First-principles data

Calculations on a Pb-for-Sn substitution (PbSn) (site 6 of 8) in Au5 Cu3 Sn8 [No. 156] (site fraction 1/24) with BEEF-vdW (remark: doubtful: it includes the strain energy of another functional's geometry) yield a substitution energy E_sub of 0.28 eV.
With DFT-r2SCAN, we obtain for the (100) surface of CaCuAl [Pnma] (3.5 Å film) an average nearest-neighbor distance of 2.577 Å, a slab thickness d between the centres of the outermost atoms of 2.040 Å and a shortest interatomic distance d_min of 2.449 Å.
With r2SCAN+SOC, we obtain for a Cd-for-Ti substitution (CdTi) in 1T-titanium disulphide (site fraction 1/9) a computed largest energy gap near the Fermi level of 0.261 eV and a computed highest occupied to lowest unoccupied eigenvalue gap of 0.000 eV. As measured, undoped TiS2 (C6, P-3m1) has an optical gap of 0.7 eV (298 K, Ti1+xS2, x near 0).
Calculations on the (010) surface of In4GaP4As [Imm2] (4.1 Å film) with DFT-PBEsol yield an ionisation energy of 5.23 eV.
With DFT-HSE06, we obtain for a (010) film of SiS2 (about 12 Å thick, with Te for the outermost S) an EA of 3.69 eV.
Calculations on Ga1 Hf2 In4 [No. 127] with PET-OMAD-S (machine-learned potential) yield a bulk modulus B of 81 GPa.
Calculations on Ge1 P3 Sb1 Si1 Zn2 [No. 1] with DFT (LDA) yield a mean atomic volume of 20.5 Å³/atom.
Calculations on Fe2 Mn1 Ni3 [No. 38] with PET-OMat-S (machine-learned potential) yield a lowest ω_opt(Γ) (< 0 if imaginary) of 162.5 cm^-1.
With DFT-r2SCAN, we obtain for ordered Ta0.5Nb0.5Al [No. 123] a D(E) averaged from about 0.4 eV below to about 0.4 eV above EF of 0.453 states/eV per atom.
Calculations on an atomically thin sheet of ordered W0.2Mo0.8S2 [No. 8] (1 monolayer) with DFT-r2SCAN (remark: doubtful: it includes the strain energy of another functional's geometry) yield a ΔHf of -0.98 eV atom⁻¹.
Calculations on Ba1 Ir1 O6 Pt1 [No. 149] with LAK yield a computed largest energy gap near the Fermi level of 0.368 eV and a computed highest occupied to lowest unoccupied eigenvalue gap of 0.368 eV.
With DFT-PBEsol, we obtain for a (001) slab of Ge6 Ir4 La1 (thickness ≈ 9 Å, indices referred to the ordered cell, Pb substituted for the outermost Ge) an E_vac − EF of 4.09 eV.
With HISS, we obtain for neutral antisite Mg on the Rh sublattice (MgRh) (site 1 of 2) in Mg1 Ni1 Rh2 [No. 119] (supercell size: 32 atoms) a D(E) averaged from about 0.4 eV below to about 0.4 eV above EF of 0.451 states/eV per atom.
Calculations on a Pb-for-In substitution (PbIn) in As3 Ga4 In2 Sb3 [No. 157] (site fraction 1/6) with DFT-r2SCAN (remark: doubtful) yield a net magnetic moment of the simulation cell (spin only) of 0.500 μ_B and a largest local spin magnetic moment μ_spin of 0.056 μ_B.
With DFT-r2SCAN, we obtain for a neutral In self-interstitial (In_i) in Ag3 Ga4 In1 Sr2 [No. 115] (supercell size: 30 atoms) a maximum change in position of a host atom of 2.325 Å.
With DFT-r2SCAN, we obtain for the neutral La vacancy (VLa) (next to 3 Pd and 4 Pt) in La4 Pd3 Pt1 [No. 25] (supercell size: 32 atoms) a mean outward NN displacement Δr around the defect of 0.145 Å and a maximum change in position of a host atom of 0.279 Å.